First-principles data

When the (010) surface of TlTaS₃ in Pnma, #62 (3.5 Å thick) is calculated with rev-vdW-DF2, the VBM depth below vacuum is 6.47 eV. When the (112̄0) surface of SrPtAs in P6₃/mmc, #194 (8.6 Å thick) is calculated with r²SCAN, the WF is 3.69 eV.